Calculated properties

Crystal; Symmetry; Functional; Lowest optical phonon frequency at Γ (imaginary shown as negative) [cm-1]
CGePbTe; R3m, rhombohedral; rVV10; 48.09
CoCuNi; P3m1, trigonal; SevenNet-0 (machine-learned potential); 81.84